Computed values

According to DFT-LDA, MgGeTi2O6 [R3] (remark: doubtful: it includes the strain energy of another functional's geometry) has an enthalpy of mixing ΔH_mix from the R-3 end members GeTiO3 and MgTiO3 of 61.34 meV/atom.